{"formula": "monoclinic GeK3Se3", "sg": "C2/m", "xc": "r2SCAN+rVV10", "theoretical largest gap near E_F [eV]": 2.315, "theoretical HOMO-LUMO gap [eV]": 2.315}
{"formula": "diindium trisulfide", "case": "Br_{S} (site 3 of 3) in a sheet, site fraction 1/12", "xc": "DFT-HSE06", "theoretical largest gap near E_F [eV]": 2.442, "theoretical HOMO-LUMO gap [eV]": 0.000}